Calculated properties

melt-quenched amorphous InGaZnO₄ (quench rate 3 K/ps), O atom (bonded to 2 In and 2 Zn; 2.94 Å from the defect) at interstitial H (charge -1; as a hydroxyl; nearest metals Ga at 2.4 Å, Zn at 2.5 Å, Zn at 2.6 Å, In at 2.7 Å and In at 2.8 Å)
functional: DFT (r2SCAN)
remark: not checked against measurements; a learned potential made the glass; metals trap two of the electrons, and in HSE06 such forms are almost never as stable as charge +1; includes a lasting rearrangement of the glass; without the cell's charged background, about 0.2 eV higher per unit of positive charge; with the core hole its sign may differ
initial-state contribution to the O 1s binding energy shift from the average over O atoms in the defect-free film: -0.19 eV
O 1s BE shift (initial state only, same atom, defective minus pristine): 0.01 eV

Si–Ge oxidation reaction between ClO⁻ and the Si(GeH₃)(OH)₂–GeH₃ molecular cluster model of SiGe in aqueous solution, explicit solvation by 3 extra waters, 1 molar etchant, oxidation in more than one elementary step
functional: ωB97M-V/SMD//B3LYP-D4
remark: this method missed its lab check; the change with temperature is unreliable; ωB97M-V's barriers for Ge and SiGe are far above those from measured etch rates
ΔG‡ at 80 °C (maximum rise in G from the reactants or any prior minimum): 51.4 kJ mol⁻¹
lg(k/s⁻¹) per bond from Eyring theory at 80 °C and c(etchant) = 1 mol/L: 5.3

Al + Cd system (two neutral atoms in free space), vs. Ecm, classical scattering on the repulsive part of V(r), lowest state found
functional: scalar-relativistic MP2
remark: not checked against measurements
elastic momentum-transfer cross section Qm at 100 eV: 3.73 Å²
elastic momentum-transfer cross section Qm at 300 eV: 2.29 Å²
elastic momentum-transfer cross section Qm at 1000 eV: 1.14 Å²
elastic momentum-transfer cross section Qm at 3000 eV: 0.543 Å²

wurtzite AlN with Gd on 33.3% of the cation sites, (0001) film at -2% biaxial strain, one quasi-random Al32Gd16N48 cell, single domain
functional: DFT (LDA)
remark: the same calculation in r2SCAN+rVV10 missed its lab check
out-of-plane d33,f of a substrate-clamped film: 5.53 pm/V

ClF₃ on Si(111) terminated by one H atom per surface Si atom, not dissociated, surface concentration 0.87E14 cm-2
functional: r²SCAN+rVV10
remark: at best metastable, as a reacted form is lower in r2SCAN+rVV10
energy cost of deforming the surface to its adsorbed geometry: 0.05 eV
adsorbate deformation energy: 0.07 eV
ΔE_int of the deformed adsorbate and slab: -0.46 eV
E_ads,nl (nonlocal dispersion part of the adsorption energy): -0.17 eV
change in zero-point energy upon adsorption: 0.00 eV
highest adsorbate harmonic frequency: 626 cm^-1

Ar + Te system (two neutral atoms in free space), lowest-energy electronic state found
functional: scalar-relativistic r²SCAN
HOMO energy at 3.25 Å: -5.41 eV
HOMO energy at 3.5 Å: -5.44 eV

C₂H₅ adsorbed on the Mo(111) surface
functional: r²SCAN+rVV10//rev-vdW-DF2
remark: the same calculation in rev-vdW-DF2 missed its lab check
formation energy (reference species: CH₄(g), H₂(g)): 0.55 eV

baddeleyite-type HfO₂, copper interstitial, overall spin moment 0 μB when the defect charge is +1, 1 μB when it is 0
functional: DD-r²SCAN + one-dimensional multiphonon theory with HSE06 coupling
remark: one charge is never the lowest (negative U); from an extrapolated curve; near or past the s-wave limit, so it only shows fast capture; such values missed their lab check badly, and real capture can be far faster
electron capture cross-section σn at room temperature via direct multiphonon emission, defect charge q = +1 before capture: 7.8e-13 cm²